First-principles data

[DFT (PBE)] TaNbN2 in P-6m2, (11-20) surface, 8.8 Å film (remark: doubtful: it includes the strain energy of another functional's geometry): surface energy = 2.98 J/m²
[SevenNet-0 (machine-learned potential)] δ′-dititanium nitride, (001)-oriented surface, 8.8 Å film: surface energy = 1.93 J/m²
[DFT (LDA)] MoAl2 in Cmmm, no. 65, (010)-oriented surface, 12.1 Å film (remark: doubtful: it includes the strain energy of another functional's geometry): surface energy = 2.19 J/m²
[DFT (PBEsol)] tetragonal silver gallium disulfide, (110)-oriented surface, 10.0 Å film: surface energy = 0.42 J/m²
[DFT (PBE)] PtNiAlAs in Pmn2_1, no. 31, (100)-oriented surface, 5.6 Å film: surface energy = 1.22 J/m²
[DFT (PBE)] aluminium nitride (AlN), (10-10)-oriented surface, 5.4 Å film: surface energy = 1.98 J/m²
[DFT (PBEsol)] PdNiGeSi in P2_1, no. 4, (001)-oriented surface, 16.7 Å film (remark: doubtful: the cells may differ in a second way, such as a distortion that only some of them made, so their differences needn't come from the stated change): surface energy = 1.10 J/m²
[DFT (PBE)] CoNiGe2Si2 in R-3m, no. 166, (11-20)-oriented surface, 5.8 Å film (remark: doubtful: it includes the strain energy of another functional's geometry): surface energy = 1.18 J/m²
[revPBE] magnesium monoxide (MgO), (110)-oriented surface, 13.4 Å film (remark: doubtful: it includes the strain energy of another functional's geometry): surface energy = 2.00 J/m² [experimental value: MgO (Fm-3m): mean surface energy = 1 J/m² (298 K, in vacuum)]
[r2SCAN+D3(BJ)] HgZnSe2 in P63mc, (10-10) surface, 10.8 Å film (remark: doubtful: it includes the strain energy of another functional's geometry): surface energy = 0.39 J/m²
[rev-vdW-DF2] ZrPtSi in F-43m, no. 216, (110)-oriented surface, 4.3 Å film (remark: doubtful: it includes the strain energy of another functional's geometry): surface energy = 2.14 J/m²
[DFT (r2SCAN)] tetragonal lanthanum orthovanadate, (110)-oriented surface, 10.5 Å film: surface energy = 0.76 J/m²
[MACE-MPA-0 (machine-learned potential)] PbGeCSi in P3m1, no. 156, (11-20)-oriented surface, 5.7 Å film: surface energy = 0.71 J/m²
[RPBE] BaCd2P2 in P-3m1, no. 164, (10-11)-oriented surface, 10.3 Å film (remark: doubtful: it includes the strain energy of another functional's geometry): surface energy = 0.26 J/m²
[DFT (PBEsol)] hcp palladium, (10-10)-oriented surface, 9.4 Å film: surface energy = 1.63 J/m² [experimental value: Pd (fcc, Fm-3m): mean surface energy = 2.1 J/m²]
[DFT (r2SCAN)] orthorhombic tungsten diphosphide, (010)-oriented surface, 11.1 Å film (remark: doubtful: it includes the strain energy of another functional's geometry): surface energy = 1.54 J/m²